{"formula": "PtSiC", "sg": "F-43m, #216", "xc": "PET-OMat-S (machine-learned potential)", "elastic stiffness constant C11 [GPa]": 116.2, "elastic stiffness constant C12 [GPa]": 201.0, "elastic stiffness constant C44 [GPa]": -164.8}